Formula, Space group, Method, Result
HgCd₃Se₄, Pmn2₁, r2SCAN+rVV10, field gradient Vzz (Hg) -0.32 ×10²¹ V/m²; field gradient's asymmetry (Hg) 0.42; quadrupole coupling size (Hg) 3.02 MHz; highest NQR line (Hg) 1.55 MHz
CaIrSiO₆, P3̄1c, DFT-r2SCAN, field gradient Vzz (Ir) 8.80 ×10²¹ V/m²; field gradient's asymmetry (Ir) 0.10
La₃Ni₂RhPt₆, R3̄m, DFT-r2SCAN, field gradient Vzz (Pt) -26.5 ×10²¹ V/m²; field gradient's asymmetry (Pt) 0.30
Y3Ir2PdAl3, P-62m, DFT-r2SCAN, field gradient Vzz (Ir) 32.3 ×10²¹ V/m²; field gradient's asymmetry (Ir) 0.00; quadrupole coupling size (Ir) 637 MHz; highest NQR line (Ir) 318 MHz
Mn2AuGa, P4/mmm, DFT-r2SCAN, field gradient Vzz (Au) 2.84 ×10²¹ V/m²; field gradient's asymmetry (Au) 0.18
K₂HgSnTe₄, I4̄2m, r2SCAN+rVV10, field gradient Vzz (Hg) -4.94 ×10²¹ V/m²; field gradient's asymmetry (Hg) 0.00
Nb₄Ru₄Ir, I4/mmm, DFT-r2SCAN, field gradient Vzz (Ir) -8.22 ×10²¹ V/m²; field gradient's asymmetry (Ir) 0.00; quadrupole coupling size (Ir) 162 MHz; highest NQR line (Ir) 81.1 MHz
La₃NiIr₂Zn₃, P6̄2m, DFT-r2SCAN, field gradient Vzz (Ir) 18.2 ×10²¹ V/m²; field gradient's asymmetry (Ir) 0.00; quadrupole coupling size (Ir) 359 MHz; highest NQR line (Ir) 179 MHz